Crystal	Space group	System	Theory	Result
IrBa2O6	P63mc, No. 186	-	BLYP	density of states within about 0.4 eV of the Fermi energy 0.617 states/eV per atom
SnTa2HfSe8	P2/m, No. 10	-	r2SCAN+D3(BJ)	density of states within about 0.4 eV of the Fermi energy 0.217 states/eV per atom
Ba3Hf2InO9	P-3m1	Sr substituting for Ba (site 1 of 2), 1 in 6	HSE12	density of states within about 0.4 eV of the Fermi energy 0.570 states/eV per atom
SnGe5	Pmm2, No. 25	Ge(Sn)^{×}, 24-atom host supercell	HSE06	density of states within about 0.4 eV of the Fermi energy 0.024 states/eV per atom
MoZrHfN3	P-6m2, No. 187	V(Mo)^{×}, 48-atom host supercell	r2SCAN+SOC	density of states within about 0.4 eV of the Fermi energy 0.473 states/eV per atom
In2Te	P-3m1	-	PBEsol	density of states within about 0.4 eV of the Fermi energy 0.361 states/eV per atom
BiCa8Sb5	I-4, No. 82	-	PBEsol	density of states within about 0.4 eV of the Fermi energy 0.593 states/eV per atom
AgRh2Ba4	I-42d, No. 122	Cu(Ag), on 1 of 4 sublattice sites	HSE06	density of states within about 0.4 eV of the Fermi energy 0.409 states/eV per atom
Y5LaAs3P3	Cm, No. 8	-	HSE06	density of states within about 0.4 eV of the Fermi energy 0.061 states/eV per atom
La4GeTe3	Cmmm	Se substituting for Te (site 2 of 2), 1 in 12	HISS	density of states within about 0.4 eV of the Fermi energy 0.346 states/eV per atom
Zn2Au2LaBa	P-3m1, No. 164	In(Zn), on 1 of 8 sublattice sites	optPBE-vdW	density of states within about 0.4 eV of the Fermi energy 0.756 states/eV per atom
SnW2TaS8	-	two-dimensional structure	LDA	density of states within about 0.4 eV of the Fermi energy 0.312 states/eV per atom
Co8NbZr3	R3m, No. 160	Ta(Zr) (next to 12 Co, 1 Nb and 3 Zr), Ta doping level: 11.1%	r2SCAN-L	density of states within about 0.4 eV of the Fermi energy 1.328 states/eV per atom
AlCoFe4	P4/mmm, No. 123	Fe(Al)^{×}, 24-atom host supercell	r2SCAN+rVV10	density of states within about 0.4 eV of the Fermi energy 0.561 states/eV per atom; spin polarization near the Fermi level -44.99 %; total spin moment per cell 51.57 μB; maximum local spin moment 2.922 μB
SnCu4Y2Ge3	C222, No. 21	Zn(Cu) (site 3 of 3), on 1 of 12 sublattice sites	PBEsol	density of states within about 0.4 eV of the Fermi energy 0.311 states/eV per atom
PdV2	Fd-3m, No. 227	Co(Pd), on 1 of 8 sublattice sites	r2SCAN	density of states within about 0.4 eV of the Fermi energy 0.859 states/eV per atom; spin polarization near the Fermi level 1.49 %; maximum local spin moment 1.834 μB